Calculated properties

crystal & space group & theory & mean Bader charge (Mg) [e] & mean Bader charge (Ag) [e] & mean Bader charge (Zn) [e] \\
\hline
ordered Mg₀.₅Zn₀.₅Ag & P4/mmm, no. 123 & r2SCAN meta-GGA & 1.58 & -0.80 & 0.03 \\